DFT results

We ran rVV10 on Fe$_{3}$SiTe$_{2}$ (P6$_{3}$/mmc) and found that its D(E) averaged from about 0.4 eV below to about 0.4 eV above E$_{F}$ is 0.922 states/eV per atom, its spin polarization ratio near the Fermi energy is -32.00 %, its VRH shear modulus G is 21.34 GPa, its E$_{Hill}$ is 55.93 GPa, its c$_{11}$ is 124.0 GPa and its c$_{12}$ is 64.14 GPa.
We ran DFT-PBEsol on Ca$_{4}$Te$_{3}$S (Pm-3m) and found that its enthalpy of formation is -1.72 eV atom⁻¹.
When C$_{2}$H$_{6}$Hg$_{2}$O$_{6}$S$_{2}$ (C2/c) (at 6 GPa) is calculated with DFT (LDA), the calculated min. direct gap is 2.861 eV.
When PdPtZnTe$_{6}$ (P312) is calculated with DFT-PBEsol, the volume is 24.3 Å3/atom.
When LaPdCuCd (R3m) is calculated with vdW-DF3-opt2 (remark: doubtful: it includes the strain energy of another functional's geometry), the enthalpy of formation is -0.44 eV atom⁻¹.
We ran DFT-HSE06 on Pb6SSe4Te (P3m1) (-2.4% biaxial strain in the (0001) plane) and found that its ε$_{⊥}$ (normal to the (0001) plane) is 2.413 %.
When Cr$_{7}$S$_{8}$ (C2/m) is calculated with PBEsol+DMFT (remark: not the ground state), the maximum dynamically screened moment of a d shell in the paramagnetic state is 2.929 Bohr magnetons and the largest instantaneous d-shell moment m$_{inst}$ is 3.252 Bohr magnetons.
When LaF$_{3}$ (P6$_{3}$/mmc) (-2% uniaxial strain along [0001]) is calculated with DFT-PBEsol, the mean lateral strain ε$_{lat}$ is 0.410 %.
When Ca$_{4}$Hf$_{3}$RuO$_{12}$ (P4/mmm) is calculated with BEEF-vdW, the magnetic moment is 0.10 Bohr magnetons per atom.
We ran DFT-PBEsol on MgIn$_{2}$Se$_{2}$Te$_{2}$ (C2) (-3.6% biaxial strain in the (001) plane, other dimensions held) and found that its effective mass of electrons is 0.12 m_0.
When TiP-type HfAs (P63/mmc) is calculated with DFT (LDA), the volume is 18.9 Å3/atom.
We ran DFT-r2SCAN on Co2Pt3Ni2 (Cm) and found that its crystal density is 15.00 g/cc, its avg. NN distance r$_{NN}$ is 2.545 Å, its a-axis length is 8.710 Å, its unit cell dimension b is 2.676 Å, its c lattice constant is 7.820 Å and its interaxial angle β in the conventional cell is 94.90 deg.